DFT results

The Ca_Ga-Mn_Ga associate in GaN (charge -1, spin 2, about Cs symmetry, nucleus: Ga with 4 N at 1.94 to 1.95 Å, 3.12 Å from the atom with the most spin, mean of 2 alike) was studied in HSE06 (remark: the sign means little, as η is near 1), where its quadrupole coupling eQVzz/h of ⁶⁹Ga equals 2.03 MHz and its field-gradient asymmetry η equals 0.91.
Within r2SCAN on HSE06 geometries, the F_O-Ti_Ga associate in beta-Ga₂O₃ [No. 12] (charge +1, spin 1/2, on the O site with 3 Ga at a mean 1.91 Å and the Ga site with 6 O at a mean 2.00 Å, about C1 symmetry, nucleus: Ga with 4 O at 1.82 to 1.87 Å, 3.39 Å from the atom with the most spin) is found to have a quadrupole coupling eQVzz/h of ⁶⁹Ga of 16.2 MHz and a net spin on the atom (in its Voronoi cell) of 0.002 electrons.